amorphous HfO2 with 6.7 OH per nm², tetraisopropoxohafnium adsorbed on a full inhibitor layer of bis(dimethylamino)dimethylsilane (bound by SiMe2(NMe2)2 + H* → SiC4H12N* + C2H7N; 1.7 per nm²), less one molecule per cell,, 1.19 nm² cell by r2SCAN+rVV10 (remark: crowded by its periodic images; one patch of a glass that a learned potential made) -> d(O_ads–H_surf), shortest 1.72 angstrom, d(Hf_ads–O_surf), shortest 2.29 angstrom, precursor Hf height relative to the top of the undisturbed layer (highest heavy atom) -2.1 angstrom, Bader net charge of the adsorbate 0.01 e
amorphous SiO2 film surface with an areal OH density of 4.1/nm², reaction O-[C3H9Si]* + Mn(iPr-amd)2 → O-Mn(iPr-amd)* + [C3H9Si]iPr-amd (Mn(iPr-amd)2 = bis(N,N'-diisopropylacetamidinato)manganese) at a full inhibitor layer of (dimethylamino)trimethylsilane (bound by SiMe3(NMe2) + H* → SiC3H9* + C2H7N; 2.8 per nm²), 1.45 nm² supercell by HSE06-D3(BJ)//r2SCAN+rVV10 (remark: not checked against measurements; one patch of a glass that a learned potential made; the slab has a lower form) -> reaction energy before product desorption, relative to the separated reactants 1.29 eV, net reaction energy with reactants and products at infinite separation 0.69 eV
clean (0001) facet of Ru, bis(cyclopentadienyl)cobalt adsorbed on a full inhibitor layer of acetylacetone (enol) (bound by Hacac → C5H7O2* + ½ H2; 2.5 per nm²), 1.57 nm² periodic slab, gas held at 10 Pa by transition-state theory on rev-vdW-DF2//r2SCAN+rVV10 (remark: not checked against measurements; with estimated vibrations) -> log10(θ) at adsorption-desorption equilibrium for the intact molecule, 250 °C, reactions ignored -4.7
H/O/TiN(111) with a full O layer on the next-layer N sites and an H:O ratio of 1:3, H sitting on O, reaction Ru(C6H6)(chd) → Ru(C6H6)* + chd (Ru(C6H6)(chd) = (benzene)(1,3-cyclohexadiene)ruthenium), 0.93 nm² supercell by optB88-vdW//r2SCAN+rVV10 (remark: r2SCAN+rVV10 missed its lab check on barriers; crowded by its periodic images; its electronic state is in doubt) -> E_a from the adsorbed state 2.56 eV, apparent activation energy relative to the separated reactants 1.51 eV
clean (110) facet of W, reaction Mo(cht)(CO)3 → C10H7MoO3* + H* (by C-H scission; Mo(cht)(CO)3 = tricarbonyl(cycloheptatriene)molybdenum) at a full inhibitor layer of aniline (bound by aniline → C6H6N* + ½ H2; 2.7 per nm²), 1.48 nm² periodic slab, gas held at 10 Pa by transition-state theory on rev-vdW-DF2//r2SCAN+rVV10 (remark: not checked against measurements; from a constrained structure, not a true saddle; with estimated vibrations) -> log k (base 10, k in s⁻¹) for the surface reaction from the adsorbed state at 250 °C -0.7